Computed values

DFT-HSE06 predicts that Ta at the Hf position in HfO$_2$ (Pca2$_1$) (charge 0, spin 1/2, about C1 symmetry, nucleus: O with 2 Hf at 2.04 to 2.15 Å and 1 Ta at 2.10 Å, 2.1 Å from the atom with the most spin) (remark: the electron may be partly the host's own) has a principal component of A(¹⁷O) with the smallest absolute value of -0.91 MHz, a ¹⁷O principal hyperfine coupling constant (middle by magnitude) of 5.18 MHz, a principal component of A(¹⁷O) with the largest absolute value of 6.32 MHz and an A$_{iso}$^core(¹⁷O) of -0.10 MHz.
DFT-HSE06 predicts that the complex formed by Mg at the Ga position and In at the Ga position in beta-Ga$_2$O$_3$ (charge +1, spin 1, on the Ga site with 6 O at a mean 2.00 Å and the Ga site with 6 O at a mean 2.00 Å, about C1 symmetry, nucleus: O with 2 Ga at 1.91 to 2.10 Å and 1 Mg at 2.12 Å, 3.17 Å from the atom with the most spin) has a principal component of A(¹⁷O) with the smallest absolute value of 37.7 MHz, a ¹⁷O principal hyperfine coupling constant (middle by magnitude) of 38.8 MHz, a principal component of A(¹⁷O) with the largest absolute value of -156 MHz and an A$_{iso}$^core(¹⁷O) of 55.0 MHz.
DFT-HSE06 predicts that Pd at the Ti position in tetragonal TiSrO$_3$ (I4/mcm) (charge -1, spin 1/2, about C1 symmetry, nucleus: O with 1 Ti at 1.88 Å, 1 Pd at 2.01 Å and 4 Sr at 2.67 to 2.86 Å, 2.01 Å from the atom with the most spin) (remark: some of the distortion may be the host's own) has a principal component of A(¹⁷O) with the smallest absolute value of -17.9 MHz, a ¹⁷O principal hyperfine coupling constant (middle by magnitude) of -18.0 MHz, a principal component of A(¹⁷O) with the largest absolute value of -28.2 MHz and an A$_{iso}$^core(¹⁷O) of 2.20 MHz.
DFT-HSE06 predicts that the complex formed by Zn at the Al position and Zn at the Al position in α-Al$_2$O$_3$ (charge 0, spin 1, about Ci symmetry, nucleus: O with 3 Al at 1.83 to 1.97 Å and 1 Zn at 2.10 Å, 2.61 Å from the atom with the most spin, mean of 2 alike) (remark: HSE06, which gave the structure, may spread the hole too far) has a principal component of A(¹⁷O) with the smallest absolute value of 1.64 MHz, a ¹⁷O principal hyperfine coupling constant (middle by magnitude) of 1.79 MHz, a principal component of A(¹⁷O) with the largest absolute value of -7.63 MHz and an A$_{iso}$^core(¹⁷O) of 2.39 MHz.
DFT-HSE06 predicts that N on O's site next to a vacancy of Mg in MgO (Fm-3m) (charge -1, spin 1, about C2v symmetry, nucleus: O with 6 Mg at 2.08 to 2.14 Å, 2.93 Å from the atom with the most spin, mean of 2 alike) has a principal component of A(¹⁷O) with the smallest absolute value of -0.12 MHz, a ¹⁷O principal hyperfine coupling constant (middle by magnitude) of -0.14 MHz, a principal component of A(¹⁷O) with the largest absolute value of -12.5 MHz and an A$_{iso}$^core(¹⁷O) of 3.22 MHz.
DFT-HSE06 gives the complex formed by H at an interstitial site and Al at the Zr position in ordered Hf$_{0.5}$Zr$_{0.5}$O$_2$ (Pc) (polar orthorhombic phase, Hf and Zr in alternate (001) planes, charge -1, spin 1/2, about C1 symmetry, nucleus: O with 1 H at 0.98 Å, 1 Al at 1.94 Å, 1 Zr at 2.39 Å and 1 Hf at 2.40 Å, 2.39 Å from the atom with the most spin) (remark: this charge is never the stable one) a principal component of A(¹⁷O) with the smallest absolute value of -22.0 MHz, a ¹⁷O principal hyperfine coupling constant (middle by magnitude) of -22.3 MHz, a principal component of A(¹⁷O) with the largest absolute value of -24.3 MHz and an A$_{iso}$^core(¹⁷O) of -0.52 MHz.
DFT-HSE06 predicts that the complex formed by Ta at the Zr position and Al at the Zr position in monoclinic ZrO$_2$ (P2$_1$/c) (charge +1, spin 1/2, about C1 symmetry, nucleus: O with 3 Zr at 2.04 to 2.18 Å, 2.98 Å from the atom with the most spin) (remark: a lower, rearranged state exists) has a principal component of A(¹⁷O) with the smallest absolute value of 0.28 MHz, a ¹⁷O principal hyperfine coupling constant (middle by magnitude) of 0.53 MHz, a principal component of A(¹⁷O) with the largest absolute value of -9.72 MHz and an A$_{iso}$^core(¹⁷O) of 2.70 MHz.
DFT-HSE06 gives F at the O position in zircon-type ZrSiO$_4$ (charge 0, spin 1/2, about Cs symmetry, nucleus: O with 1 Si at 1.62 Å and 2 Zr at 2.12 to 2.19 Å, 2.12 Å from the atom with the most spin) (remark: this charge is never the stable one) a principal component of A(¹⁷O) with the smallest absolute value of 1.37 MHz, a ¹⁷O principal hyperfine coupling constant (middle by magnitude) of 5.60 MHz, a principal component of A(¹⁷O) with the largest absolute value of 7.09 MHz and an A$_{iso}$^core(¹⁷O) of 0.34 MHz.
DFT-HSE06 gives the complex formed by an Y-site vacancy and N at the O position in cubic Y$_2$O$_3$ (charge +1, spin 1/2, on the Y site with 6 O at a mean 2.28 Å, about C1 symmetry, nucleus: O with 1 N at 1.36 Å and 3 Y at 2.43 to 2.74 Å, 1.36 Å from the atom with the most spin, mean of 2 alike) a principal component of A(¹⁷O) with the smallest absolute value of 8.75 MHz, a ¹⁷O principal hyperfine coupling constant (middle by magnitude) of 11.1 MHz, a principal component of A(¹⁷O) with the largest absolute value of -69.7 MHz and an A$_{iso}$^core(¹⁷O) of 20.1 MHz.
DFT-HSE06 predicts that the complex formed by Mg at the In position and Ge at the In position in cubic In$_2$O$_3$ (charge +1, spin 1/2, on the In site with 6 O at a mean 2.18 Å and the In site with 6 O at a mean 2.19 Å, about C1 symmetry, nucleus: O with 1 Mg at 2.12 Å and 2 In at 2.29 to 2.32 Å, with the most spin) (remark: a lower, rearranged state exists) has a principal component of A(¹⁷O) with the smallest absolute value of 64.5 MHz, a ¹⁷O principal hyperfine coupling constant (middle by magnitude) of 66.6 MHz, a principal component of A(¹⁷O) with the largest absolute value of -279 MHz and an A$_{iso}$^core(¹⁷O) of 99.5 MHz.
DFT-HSE06 gives Cd at the Ge position in argutite (GeO$_2$) (charge 0, spin 1, about D2h symmetry, nucleus: O with 2 Ge at 1.84 to 1.87 Å and 1 Cd at 2.06 Å, 2.06 Å from the atom with the most spin, mean of 4 alike) a principal component of A(¹⁷O) with the smallest absolute value of -0.33 MHz, a ¹⁷O principal hyperfine coupling constant (middle by magnitude) of -0.86 MHz, a principal component of A(¹⁷O) with the largest absolute value of -65.6 MHz and an A$_{iso}$^core(¹⁷O) of 18.1 MHz.
DFT-HSE06 gives the complex formed by Na at an interstitial site and Al at the Si position in α-quartz SiO$_2$ (charge -1, spin 1/2, about C1 symmetry, nucleus: O with 2 Si at 1.60 to 1.61 Å, 3.83 Å from the atom with the most spin) (remark: this charge is never the stable one) a principal component of A(¹⁷O) with the smallest absolute value of -11.5 MHz, a ¹⁷O principal hyperfine coupling constant (middle by magnitude) of -11.6 MHz, a principal component of A(¹⁷O) with the largest absolute value of -14.3 MHz and an A$_{iso}$^core(¹⁷O) of 0.35 MHz.
DFT-HSE06 predicts that Si on La's site next to a vacancy of La in hexagonal La2O3 (P-3m1) (charge -1, spin 1/2, about C1 symmetry, nucleus: O with 1 O at 2.40 Å and 4 La at 2.48 to 3.04 Å, with the most spin) (remark: this charge is never the stable one) has a principal component of A(¹⁷O) with the smallest absolute value of 69.1 MHz, a ¹⁷O principal hyperfine coupling constant (middle by magnitude) of 69.8 MHz, a principal component of A(¹⁷O) with the largest absolute value of -266 MHz and an A$_{iso}$^core(¹⁷O) of 96.9 MHz.
DFT-HSE06 predicts that Bi at the Zn position in wurtzite ZnO (P6$_3$mc) (charge +2, spin 1/2, about C3v symmetry, nucleus: O with 4 Zn at 1.92 to 1.98 Å, 3.15 Å from the atom with the most spin, mean of 6 alike) has a principal component of A(¹⁷O) with the smallest absolute value of -1.71 MHz, a ¹⁷O principal hyperfine coupling constant (middle by magnitude) of -1.74 MHz, a principal component of A(¹⁷O) with the largest absolute value of -4.27 MHz and an A$_{iso}$^core(¹⁷O) of 0.62 MHz.
DFT-HSE06 predicts that Al on Sn's site next to Al on Sn's site in rutile SnO2 (P42/mnm) (charge 0, spin 1, about C1 symmetry, nucleus: O with 1 Al at 2.11 Å and 2 Sn at 2.23 to 2.26 Å, 2.78 Å from the atom with the most spin) has a principal component of A(¹⁷O) with the smallest absolute value of 35.9 MHz, a ¹⁷O principal hyperfine coupling constant (middle by magnitude) of 39.0 MHz, a principal component of A(¹⁷O) with the largest absolute value of -157 MHz and an A$_{iso}$^core(¹⁷O) of 57.2 MHz.
DFT-HSE06 predicts that the complex formed by O at an interstitial site and substitutional Te in diamond cubic Si (charge +1, spin 1/2, about Cs symmetry, nucleus: O with 2 Si at 1.60 to 1.63 Å, part of the defect, 4.02 Å from the atom with the most spin) (remark: probably depends on the cell's size) has a principal component of A(¹⁷O) with the smallest absolute value of 0.53 MHz, a ¹⁷O principal hyperfine coupling constant (middle by magnitude) of 0.54 MHz, a principal component of A(¹⁷O) with the largest absolute value of -1.16 MHz and an A$_{iso}$^core(¹⁷O) of 0.41 MHz.
DFT-HSE06 predicts that the complex formed by Y at the Hf position and Ti at the Hf position in zircon-type HfSiO$_4$ (charge 0, spin 1/2, about C1 symmetry, nucleus: O with 1 Si at 1.62 Å and 2 Hf at 2.20 to 2.26 Å, 4.53 Å from the atom with the most spin) has a principal component of A(¹⁷O) with the smallest absolute value of 2.39 MHz, a ¹⁷O principal hyperfine coupling constant (middle by magnitude) of 2.48 MHz, a principal component of A(¹⁷O) with the largest absolute value of -11.2 MHz and an A$_{iso}$^core(¹⁷O) of 3.62 MHz.